| Formula | System | Method | Remark | Result |
|---|---|---|---|---|
| Hf(NEtMe)4 adsorbed on bare α-Al2O3(0001) | undissociated, 0.73 molecules/nm² | RPBE-D3//r2SCAN+rVV10 | not checked against measurements | E_ads (negative for stable adsorption) -5.45 eV |
| EtI adsorbed on Si(100)-(2×1), with one Cl on each dimer atom | undissociated, 0.85 molecules/nm² | r2SCAN+rVV10 | not checked against measurements | E_ads (negative for stable adsorption) -0.29 eV |
| ZnEt2 adsorbed on θ-TaN(0001), with a full layer of NH in the places of the next N | undissociated, 1.12 molecules/nm² | vdW-DF2 | not checked against measurements; an idealized termination | E_ads (negative for stable adsorption) -0.54 eV |
| Al(CH3CH(CH2)CH3)Br2(ads) on Al3Ta(110) with outermost Al layer | - | r2SCAN+rVV10//rev-vdW-DF2 | the same calculation in rev-vdW-DF2 missed its lab check | adsorption energy (negative values indicate binding) -2.34 eV; formation energy relative to Al(s), HBr(g), CH4(g) and H2(g) -1.70 eV |
| AlHMe2 adsorbed on hydroxylated monoclinic HfO2(-111), with 2.3 terminal OH and 2.3 bridging OH per nm² | coverage 0.76 per nm², intact | RPBE-D3//r2SCAN+rVV10 | not checked against measurements; counts from the monomer, though the vapour can be largely dimers; a bond of the surface opens | E_ads (negative for stable adsorption) -2.06 eV |
| AsH3 on low-cristobalite SiO2(101) with OSiMe3 and OH densities of 2.4 and 2.4 per nm², respectively | undissociated, 0.61 molecules/nm² | HSE06-D3//r2SCAN+rVV10 | not checked against measurements; one of several forms of this termination | E_ads (negative for stable adsorption) -0.43 eV |
| AlMe3 adsorbed on β-Si3N4(0001) with 6.0 NH2 and 6.0 NH per nm² | undissociated, 0.67 molecules/nm² | HSE06-D3//r2SCAN+rVV10 | not checked against measurements; counts from the monomer, though the vapour can be largely dimers | E_ads (negative for stable adsorption) -1.56 eV |
| SiMe3(OMe) adsorbed on 4H-SiC(0001), with one OH on each top Si atom | coverage 1.02 per nm², intact | rev-vdW-DF2//r2SCAN+rVV10 | not checked against measurements; an idealized termination | E_ads (negative for stable adsorption) -0.47 eV |